| crystal | system | functional | remark | thermodynamic threshold energy at 0 K [eV] |
|---|---|---|---|---|
| gas-phase ion-pair formation e⁻ + BMe(NMe2) → B(NMe2)⁺ + CH3⁻ + e⁻ | - | CCSD(T)//ωB97X-D3(BJ) | not checked against measurements | 11.17 |
| gas-phase dissociative electron attachment e⁻ + pyrimidine → C4H3N2 (SMILES [c]1cncnc1) + H⁻ | - | B2GP-PLYP-D3(BJ)//ωB97X-D3(BJ) | not checked against measurements | 4.34 |
| gas-phase dissociative ionization e⁻ + MoO2(NEtMe) → MoO(NEtMe)⁺ + O + 2 e⁻ | - | B2GP-PLYP-D3(BJ)//ωB97X-D3(BJ) | not checked against measurements | 13.85 |
| dissociative electron attachment to gas-phase FCN yielding F⁻ and CN | parent molecule: cyanogen fluoride | r²SCAN-D4//ωB97X-D3(BJ) | not checked against measurements | 2.01 |
| the gas-phase dissociative electron attachment e⁻ + SnCl4(NHMe2) → SnCl3(NHMe2)⁻ + Cl | - | B2GP-PLYP-D3(BJ)//ωB97X-D3(BJ) | not checked against measurements | -0.11 |
| gas-phase dissociative electron attachment e⁻ + styrene → C8H7⁻ (SMILES [CH]=Cc1ccccc1) + H | - | PBE0-D3(BJ)//ωB97X-D3(BJ) | not checked against measurements | 3.48 |
| gas-phase dissociative electron attachment e⁻ + Ir(thd)(CO) → Ir(CO)⁻ + thd | thd: 2,2,6,6-tetramethyl-3,5-heptanedionato | ωB97M-V//ωB97X-D3(BJ) | not checked against measurements | 2.74 |
| gas-phase dissociative ionization e⁻ + Ir(acac)(C2H4) → Ir(C2H4)⁺ + acac + 2 e⁻ | acac: acetylacetonato | PBE0-D3(BJ)//ωB97X-D3(BJ) | not checked against measurements | 11.17 |
| the gas-phase ion-pair formation e⁻ + NbO → Nb⁺ + O⁻ + e⁻ | - | ωB97M-V//ωB97X-D3(BJ) | not checked against measurements; unsure, as CCSD(T) disagrees; an atom's spin-orbit lowering may be too small | 12.49 |
| gas-phase dissociative ionization e⁻ + Si(allyl)Me3 → SiMe3 + allyl⁺ + 2 e⁻ | - | CCSD(T)//ωB97X-D3(BJ) | not checked against measurements | 11.40 |
| gas-phase ion-pair formation e⁻ + IrCp(OH2) → IrCp⁻ + H2O⁺ + e⁻ | - | ωB97M-V//ωB97X-D3(BJ) | not checked against measurements; a ground state's spin is unsure | 12.30 |
| gas-phase dissociative ionization e⁻ + AsH2(NEt2) → AsH2⁺ + NEt2 + 2 e⁻ | - | ωB97M-V//ωB97X-D3(BJ) | not checked against measurements | 11.49 |
| gas-phase dissociative ionization e⁻ + TiCp(OMe)2 → Ti(OMe)2⁺ + Cp + 2 e⁻ | - | ωB97M-V//ωB97X-D3(BJ) | not checked against measurements | 10.37 |
| gas-phase dissociative ionization e⁻ + SiI(NMe2) → SiI⁺ + NMe2 + 2 e⁻ | - | CCSD(T)//ωB97X-D3(BJ) | not checked against measurements | 11.12 |
| gas-phase ion-pair formation e⁻ + B(OEt) → B⁻ + OEt⁺ (rearranged) + e⁻ | - | ωB97M-V//ωB97X-D3(BJ) | not checked against measurements | 12.24 |
| gas-phase ion-pair formation e⁻ + BH(OMe) → BH⁻ + OCH3⁺ (rearranged) + e⁻ | - | ωB97M-V//ωB97X-D3(BJ) | not checked against measurements | 12.03 |
| gas-phase dissociative ionization e⁻ + SiF4(NHMe2) → SiF3(NHMe2) + F⁺ + 2 e⁻ | - | r²SCAN-D4//ωB97X-D3(BJ) | not checked against measurements | 24.16 |
| the gas-phase ion-pair formation e⁻ + SnFI → SnF⁺ + I⁻ + e⁻ | - | B2GP-PLYP-D3(BJ)//ωB97X-D3(BJ) | not checked against measurements | 7.15 |
| SiF3SiF2⁻ formation by electron attachment to gas-phase Si2F6 with loss of a neutral fluorine atom | parent molecule: hexafluorodisilane | r²SCAN-D4//ωB97X-D3(BJ) | not checked against measurements | 4.34 |
| the gas-phase dissociative electron attachment e⁻ + RuO2H2 → RuO2H + H⁻ | - | B2GP-PLYP-D3(BJ)//ωB97X-D3(BJ) | not checked against measurements | 2.50 |
| gas-phase ion-pair dissociation e⁻ + SiFBr → SiBr⁺ + F⁻ + e⁻ | - | ωB97M-V//ωB97X-D3(BJ) | not checked against measurements | 10.10 |
| the gas-phase dissociative electron attachment e⁻ + GeCl3(OCH2CF3) → GeCl3 + OCH2CF3⁻ | - | r²SCAN-D4//ωB97X-D3(BJ) | not checked against measurements | 1.00 |
| dissociative electron attachment to gas-phase AlF(NH2) yielding F⁻ and Al(NH2) | - | ωB97M-V//ωB97X-D3(BJ) | not checked against measurements | 1.39 |
| gas-phase dissociative ionization e⁻ + BF3(PMe3) → BF2(PMe3)⁺ + F + 2 e⁻ | - | PBE0-D3(BJ)//ωB97X-D3(BJ) | not checked against measurements | 11.63 |
| the gas-phase dissociative ionization e⁻ + (SiMe2OMe)2O → CH3Si(O)(CH3)OSi(CH3)2OCH3 + CH3⁺ + 2 e⁻ | parent molecule: 1,3-dimethoxytetramethyldisiloxane | B2GP-PLYP-D3(BJ)//ωB97X-D3(BJ) | not checked against measurements | 13.72 |
| gas-phase dissociative electron attachment e⁻ + APTES → CH3CH2OSi(CH2CH2CH2)(OCH2CH3)2⁻ (rearranged) + NH2 | parent molecule: (3-aminopropyl)triethoxysilane | ωB97M-V//ωB97X-D3(BJ) | not checked against measurements | 2.35 |
| gas-phase DI process e⁻ + Ir(CO)(PH3) → 2e⁻ + Ir(CO)⁺ + PH3 | - | ωB97M-V//ωB97X-D3(BJ) | not checked against measurements | 10.18 |
| dissociative electron attachment to gas-phase PbI4 yielding I⁻ and PbI3 | - | PBE0-D3(BJ)//ωB97X-D3(BJ) | not checked against measurements | -1.41 |
| the gas-phase dissociative ionization e⁻ + HfCp2H2 → HfCpH2⁺ + Cp + 2 e⁻ | - | r²SCAN-D4//ωB97X-D3(BJ) | not checked against measurements | 11.12 |
| the gas-phase dissociative electron attachment e⁻ + Si(SiMe3)F3 → Si(SiMe3)F2⁻ + F | - | B2GP-PLYP-D3(BJ)//ωB97X-D3(BJ) | not checked against measurements | 5.33 |
| dissociative electron attachment to gas-phase RhH(PF3)4 producing RhH(PF3)3⁻ and PF3 | - | r²SCAN-D4//ωB97X-D3(BJ) | not checked against measurements | -0.63 |
| gas-phase dissociative ionization e⁻ + CF3OCF=CF2 → CF3O + C2F3⁺ + 2 e⁻ | parent molecule: perfluoro(methyl vinyl ether) | CCSD(T)//ωB97X-D3(BJ) | a ground state's spin is unsure | 14.91 |